Calculated properties

We ran PBEsol on r2SCAN+rVV10 geometries on a vacuum-separated HfO$_{2}$ (101) slab containing 6 cation planes and constructed from the tetragonal structure (space group P42/nmc) (indexed on a 3.6 × 3.6 × 5.2 Å cell, with 2 H2O taken up on each face, doped with 2 Al for Hf and 1 O vacancy per 45 Å² cell, dopants in the second cation layer at the face with the lower vacuum level before doping) (remark: not checked against measurements; includes the doped film's leaving its phase; sensitive to the arrangement of H) and found that its ΔE$_{vac}$(doped) − ΔE$_{vac}$(undoped), both taken as the originally higher-E$_{vac}$ face minus the originally lower one is 2.33 eV. We ran r2SCAN+rVV10 on a freestanding ($\bar{1}$11)-oriented monoclinic HfO$_{2}$ (P21/c) thin film with a thickness of 6 cation layers (with 2 H2O taken up on each face, doped with 1 Ti for Hf per 44 Å² cell, dopants in the second cation layer) (remark: not checked against measurements; sensitive to the arrangement of H) and found that its ΔE$_{vac}$(doped) − ΔE$_{vac}$(undoped) with ΔE$_{vac}$ taken as dopant-side face minus far face is 0.21 eV. We ran LDA on r2SCAN+rVV10 geometries on a freestanding ZrO$_{2}$ membrane with (001) faces and 6 cation layers, derived from the polar oIII polymorph (Pca2_1) (polar c axis, 1×2 cell, 2 OH⁻ on the P+ face and 2 H⁺ on the P− face, 2 Y_Zr + 1 V_O per 53 Å² cell, Y in the outermost cation layer of the P+ face) (remark: not checked against measurements; includes a lasting rearrangement of the host; sensitive to the arrangement of H) and found that its change in vacuum-level offset upon doping (positive-polarization face minus negative-polarization face) is 0.14 eV. When a freestanding HfO$_{2}$ membrane with (111) faces and 6 cation layers, derived from the polar oIII polymorph (Pca2_1) (polar axis c, with 1 × (OH⁻ added on the positive face and H⁺ added on the negative face), doped with 2 N for O and 1 O vacancy per 45 Å² cell, dopants in the outermost cation layer at the polarization's negative face) is calculated with LDA on r2SCAN+rVV10 geometries (remark: not checked against measurements; includes a lasting rearrangement of the host; sensitive to the arrangement of H), the change in vacuum-level offset upon doping (positive-polarization face minus negative-polarization face) is -0.29 eV.